Compound	Space group	Functional	Remark	E_f [eV per atom]
Sn5Si3	P-43m	PBE	-	0.14
HfZrTi6N8	P2/m	PBEsol	doubtful: it includes the strain energy of another functional's geometry	-1.88
L10 NiFe	P4/mmm	LDA	doubtful: it includes the strain energy of another functional's geometry	-0.02
BeBrCl	Ima2	LDA	doubtful: it includes the strain energy of another functional's geometry	-1.45